{"compound": "Ge", "space_group": "Fd-3m", "system": "recoiling Ge atom, bonded to 4 Ge, 144-atom cell at 0 K, kicked along [-0.04 -0.73 1], 35° from pointing at a bonded neighbour, on a line that passes 0.6 Å from the Ge atom 4.0 Å ahead, one trajectory after a recoil of 51.4 eV", "method": "r²SCAN molecular dynamics", "kinetic energy of the struck atom (at 5.82 fs) [eV]": 48.36, "kinetic energy of the struck atom (at 7.82 fs) [eV]": 45.72, "kinetic energy of the struck atom (at 12.02 fs) [eV]": 39.27, "kinetic energy of the struck atom (at 17.64 fs) [eV]": 36.62, "kinetic energy of the struck atom (at 25.89 fs) [eV]": 28.38, "kinetic energy of the struck atom (at 39.91 fs) [eV]": 9.43}
{"compound": "Mo_Si in TaSi₂(10-12) (Si-terminated, top-plane site)", "system": "Mo relaxes off the site", "method": "BEEF-vdW on rescaled rev-vdW-DF2 geometries", "remark": "the same calculation in rev-vdW-DF2 missed its lab check on pure metals", "substitution energy (Mo taken from solid Mo, Si returned to solid Si) [eV]": 2.29, "segregation energy (from the like site 4.2 Å deep, negative if this site is favored) [eV]": 0.18}
{"compound": "Mg interstitial in hydrogenated amorphous silicon carbonitride (a-SiCN:H, 39 at.% H)", "system": "charge +2, Fermi level at mid-gap, mean over cells' lowest sites", "method": "PBEsol on r²SCAN geometries", "remark": "not checked against measurements; the glass is a bond-switching model; the glass settled further in some cells", "solution energy (against bulk Mg) [eV]": 1.35, "solution energy (against a free Mg atom) [eV]": -0.36}
{"compound": "silanol-terminated SiO₂(101) in the α-cristobalite structure, α_OH = 4.9 OH/nm² (single silanols only)", "system": "reaction O-MoOCl3* + H2O → O-MoOCl2(OH)* + HCl (co-reactant's ligand exchange; following O-H* + MoOCl4 → O-MoOCl3* + HCl; the grafted Mo is bonded to one O of the surface), 1.63 nm² cell", "method": "r²SCAN+rVV10", "length of the new Mo-O bond in the product [Å]": 1.86, "length of the new H-O bond in the product [Å]": 0.97}
{"compound": "second transition state for Si–O bond cleavage in the SiO₂ cluster model Si(OH)₂F-OSi(OH)₃ by H₃PO₄ and H₃O⁺ in aqueous solution", "system": "3 further explicit waters, etchant at 1 mol/L, its parts already together, associative path; at this point: H transfer", "method": "B3LYP-D4/C-PCM", "Si-O distance (bond to the leaving group) [Å]": 1.931, "magnitude of the imaginary frequency [cm-1]": 513}
{"compound": "a 6-atom Al cluster on bare β-Mo2N(001)", "system": "unreacted with the surface", "method": "RPBE", "remark": "the same calculation in r2SCAN+rVV10 missed its lab check", "energy of the heaped or upright form less the flat-lying form [eV]": 0.44}
{"compound": "adsorbate-free Mo (110) facet", "system": "C atom (in CH3; bonded to 3 H, and to 3 Mo of the surface) of reacted AlHMe2 (split into CH3Al (on Mo), H (on Mo) and CH3 (on Mo)), coverage 0.89 per nm²", "method": "PBEsol ΔSCF on r²SCAN+rVV10 geometries", "remark": "its lab check passed, but had no case like this; other products may be lower", "core-level C 1s binding energy (from the Fermi level, calibrated to one measured line) [eV]": 284.30}
{"compound": "[MoO₄]²⁻ + C₆H₈O₇ ⇌ [MoO₂(C₆H₅O₇)(OH)]²⁻ + H₂O in water", "system": "ligand, in any protonation state: citrate", "method": "LC-ωPBE-D3(BJ)/SMD//B3LYP-D4 with no outer waters", "remark": "not checked against measurements, and ωB97M-V/SMD's mean absolute error on binding constants is 8.1 log units", "log10 of the equilibrium constant at 25 °C": 15.6}
{"compound": "adsorbate-free Cu (111) facet", "system": "Cl atom (in Cl2OP; bonded to P, and to Cu of the surface) of reacted POCl3 (split into Cl2OP (on Cu) and Cl (on Cu)), coverage 1.14 per nm²", "method": "PBEsol ΔSCF on r²SCAN+rVV10 geometries", "remark": "not checked against measurements; other products may be lower", "core-level Cl 2p3/2 binding-energy shift (relative to Cl bonded to P in gaseous POCl3, after adding the adsorbate-free surface's work function) [eV]": -3.52}
{"compound": "Si₀.₅Ge₀.₅(100)-(2×1), with one F on each dimer atom", "system": "etch step (*Si)SiF3 → *SiF + SiF2(g) (SiF2 leaving; once the site has reacted with 2 F2), at a site where one Si atom starts bonded to F at 1.56, F at 1.59, F at 1.60, Si at 2.34 Å, 1.22 nm² cell", "method": "rev-vdW-DF2//r²SCAN+rVV10", "remark": "r2SCAN+rVV10 missed its lab check on desorption; one random arrangement of the alloy", "reaction energy (to the separated products) [eV]": 2.09}
{"compound": "CuAu-ordered Ga₀.₅Al₀.₅As", "space_group": "P-4m2", "system": "Se_As, an ordered alloy", "method": "r²SCAN with HSE06 band edges", "remark": "this method missed its lab check", "highest stable charge [e]": 1, "lowest stable charge [e]": 0.00}
{"compound": "Si", "space_group": "Fd-3m", "system": "interstitial Ni at the coherent twin boundary on (111), charge 0, relative to its lowest site in the bulk", "method": "PBEsol on rescaled r²SCAN geometries (VASP)", "remark": "not checked against measurements", "site energy (0.0 Å from the fault's middle, beside 2 Si) [eV]": -0.381}
{"compound": "ordered Hf₀.₅Zr₀.₅O₂", "space_group": "Pc", "system": "La_Zr, polar orthorhombic phase, Hf and Zr in alternate (001) planes, charge -1, atom: Hf with 7 O at 2.01 to 2.32 Å, 3.7 Å from the defect", "method": "DFT (r2SCAN)", "Bader charge of Hf (ground state) [e]": 2.64, "change in the Bader charge of Hf (from the perfect crystal) [e]": -0.02}
{"compound": "gas-phase EI fragmentation pathway TaCl₂(NH₂) + e⁻ → TaCl(NH₂) + Cl⁺ + 2e⁻", "method": "B2GP-PLYP-D3(BJ)//ωB97X-D3(BJ)", "remark": "not checked against measurements; a ground state's spin is unsure", "thermochemical threshold energy at 0 K [eV]": 17.85}
{"compound": "low-density non-crystalline InGaZnO₄ (mass density 5.24 g/cm³)", "system": "O atom (bonded to 2 In, 1 Ga and 1 Zn; 3.88 Å from the defect) at interstitial H (charge +1; as a hydroxyl; nearest metals In at 2.4 Å, In at 2.6 Å, Ga at 2.9 Å, Ga at 3.0 Å and Zn at 3.2 Å)", "method": "DFT (r2SCAN)", "remark": "not checked against measurements; a learned potential made the glass; without the cell's charged background, about 0.2 eV higher per unit of positive charge; with the core hole its sign may differ", "initial-state O 1s binding-energy shift (relative to its element's mean in the defect-free film) [eV]": 0.25, "initial-state O 1s binding-energy shift (relative to the same atom without the defect) [eV]": 0.08}
{"compound": "isolated Fe⁰–Ag⁰ atom pair", "system": "lowest electronic state found, relative to the separate atoms", "method": "scalar-relativistic Hartree-Fock", "remark": "not checked against measurements", "interaction energy (2.2 Å apart) [eV]": 0.744}
{"compound": "monoclinic hafnium dioxide", "space_group": "P2₁/c", "system": "Cu_Hf, net spin 2 μB at charge -1 and 1 μB at charge -2, in a metastable form at charge -2", "method": "hybrid DFT (HSE06)", "remark": "the spin is unsure; such energies were too low in their lab check", "vertical emission energy if radiative (electron capture at charge -1) [eV]": 3.03, "vertical photoionization energy (electron release from charge -2) [eV]": 4.92}
{"compound": "SiFI_ad → SiF_ad + I_ad on δ-Ni₂Si (100) (Ni-terminated, axes b < a < c)", "method": "harmonic transition-state theory on r²SCAN+rVV10//rev-vdW-DF2", "remark": "the same calculation in rev-vdW-DF2 missed its lab check on barriers; an adsorbate has partly split; the saddle is mainly another motion than the bond's breaking", "log10 of the forward rate constant in s⁻¹ (200 °C)": 9.7, "log10 of the forward rate constant in s⁻¹ (300 °C)": 10.1, "log10 of the forward rate constant in s⁻¹ (400 °C)": 10.5}
{"compound": "SnO₂ (tetragonal, P42/mnm) with 3.12% Ce occupancy of the Sn site (8.6×10²⁰ cm⁻³)", "system": "periodic array of neutral dopants, at the undoped r2SCAN lattice, no spin-orbit coupling", "method": "LAK on r²SCAN geometries", "remark": "not checked against measurements", "mean energy of the lowest Ce f level in the conduction band (above the valence band edge) [eV]": 2.46, "bottom of the lowest Ce f level in the conduction band (above the valence band edge) [eV]": 2.46, "top of the lowest Ce f level in the conduction band (above the valence band edge) [eV]": 2.46, "filling of the lowest Ce f level in the conduction band [%]": 0.0, "share on Ce of the lowest Ce f level in the conduction band [%]": 100}
{"compound": "single H substituting for one O in amorphous Ga–Zn oxide of composition Ga:Zn = 1:5", "system": "mean over sites, Fermi level at the conduction band minimum, against ½O2 and ½H2", "method": "hybrid DFT (HSE06)", "remark": "a learned potential made the glass; not checked against measurements; some of its traps are shallow in r2SCAN, and may ionise in a larger cell", "formation energy (charge -1) [eV]": 4.32}
{"compound": "Ti at the Σ7 (0001) twist grain boundary in hcp Ru", "system": "one solute atom per 1.33 nm²", "method": "RPBE", "remark": "the same calculation in r2SCAN missed its lab check", "segregation energy from a substitutional site in bulk Ru (negative if bound) (most stable site) [eV]": -0.34}
{"compound": "CCHCHCCHC adsorbed on Rh(111) precovered with 6.0 O per nm²", "system": "1.01 nm² cell", "method": "rev-vdW-DF2", "remark": "this method missed its lab check on clean surfaces", "formation energy (against CH4(g) and H2(g)) [eV]": 7.29, "change in adsorption energy from the clean surface (positive if weaker) [eV]": 1.16}
{"compound": "gas-phase dissociation SiEt(OMe) → Si(OMe) + C2H5", "method": "B2GP-PLYP-D3(BJ)//ωB97X-D3(BJ)", "remark": "not checked against measurements", "bond dissociation energy at 0 K [eV]": 2.87}
{"compound": "H interstitial near the amorphous Al₂O₃/amorphous InGaZnO₄ interface", "system": "5.2 Å into the amorphous Al2O3 from interface 2, bonded to 1 O at charge +1, bonded to 3 Al at charge -1", "method": "hybrid DFT (HSE06)", "remark": "one site in one model; this method missed its lab check", "isotropic H-1 hyperfine coupling of the atom with the most spin (charge state 0) [MHz]": 1309.0}